First-principles data

Calculations on Ag2AlGaO4 (R-3m) with DFT-PBEsol yield an electron effective mass of 0.40 m_e.
With r2SCAN+D3(BJ)-ATM, we obtain for C4H12F4O2Se2Sn2 (P-1) (at 1 GPa) an electron effective mass of 1.40 m_e.
Calculations on PbTa2O6 (P-31m) with rSCAN yield an electron effective mass of 0.89 m_e.
Calculations on C4H5NO4S (P-1) (-1% biaxial strain in the (100) plane) with r2SCAN+D3(BJ) (remark: doubtful) yield an electron effective mass of 2.98 m_e.
With rVV10, we obtain for C6H12N2PdS4 (P-1) (remark: doubtful) an electron effective mass of 5.28 m_e.
Calculations on RhAgRb2Cl6 (Fm-3m) with DFT-PBEsol yield an electron effective mass of 0.41 m_e.
Calculations on AlGaCu2S4 (I-4) (+3% uniaxial strain along [110], other dimensions held) with DFT-HSE06 yield an electron effective mass of 0.22 m_e.
Calculations on Ga2In4P3As3 (P3m1) with DFT-HSE06 yield an electron effective mass of 0.07 m_e.
With GFN1-xTB (tight binding), we obtain for cubic BN an electron effective mass of 0.92 m_e.
Calculations on C18H8N4O2 (C2/m) (-1% uniaxial strain along [100]) with rVV10 (remark: doubtful) yield an electron effective mass of 1.33 m_e.
Calculations on brannerite-type ZnV2O6 (C2/m) (+1% uniaxial strain along [001]) with vdW-DF-cx yield an electron effective mass of 1.70 m_e.
Calculations on Zr2Hf2S7Se (P3m1) (+1% uniaxial strain along [0001]) with DFT-r2SCAN yield an electron effective mass of 0.68 m_e.
With DFT (LDA), we obtain for Cd5BeTe6 (P3m1) (+2.4% biaxial strain in the (11-20) plane) an electron effective mass of 0.06 m_e.
With TM, we obtain for MgCd2ZnSe4 (P1) an electron effective mass of 0.12 m_e.
With DFT (LDA), we obtain for ZrYSbO6 (P-31c) an electron effective mass of 0.63 m_e.
Calculations on K2CP2 (C2/m) with optB86b-vdW yield an electron effective mass of 1.21 m_e.
Calculations on CdMg3RbP3 (Pmm2) (on the lattice of CsMg3CdP3) with DFT-r2SCAN yield an electron effective mass of 0.40 m_e.
Calculations on ScGe2BiTe5 (P3m1) with rev-vdW-DF2 (remark: doubtful) yield an electron effective mass of 0.24 m_e.
With DFT-r2SCAN, we obtain for Cu2TiSe2Te (Imm2) (+3% biaxial strain in the (001) plane) (remark: doubtful) an electron effective mass of 2.42 m_e.
Calculations on ordered MgSb0.5As1.5 (Cmc21) with DFT-HSE06 yield an electron effective mass of 0.37 m_e.
When InN (wurtzite, P63mc) is measured, the electron mass is 0.07 m_e (at band edge). With mTASK, we obtain for InN (P42/mnm) an electron effective mass of 0.06 m_e.
Calculations on C28H30O2S2 (P-1) with rVV10 yield an electron effective mass of 1.86 m_e.
With DFT-PBEsol, we obtain for AlFeNaH6 (P312) (-0.75% biaxial strain in the (0001) plane) an electron effective mass of 1.06 m_e.
With DFT-PBEsol, we obtain for Pb5CdSeTe5 (P3m1) an electron effective mass of 0.16 m_e.
Calculations on InAl4P2As3 (Imm2) with SCAN yield an electron effective mass of 0.34 m_e.
Calculations on Mg6GeO8 (Fm-3m) (+0.8% biaxial strain in the (001) plane) with DFT-r2SCAN yield an electron effective mass of 0.37 m_e.
With vdW-DF, we obtain for LaH2Br (R-3m) (+1.5% shear strain between [11-20] and [0001]) an electron effective mass of 3.54 m_e.
With DFT-HSE06, we obtain for TiHfYKO6 (F-43m) (on the lattice of KLaHfTiO6) an electron effective mass of 0.53 m_e.
With GAM, we obtain for GeF4 (C2/c) an electron effective mass of 0.75 m_e.
With WC, we obtain for Zr2CaSrO6 (P4/mmm) an electron effective mass of 0.50 m_e.
With r2SCAN+D3(BJ), we obtain for CaAsO3 (R-3) an electron effective mass of 0.40 m_e.
With DFT-PBEsol, we obtain for Hg2Zn6S6TeSe (Imm2) (-1.6% biaxial strain in the (001) plane) an electron effective mass of 0.09 m_e.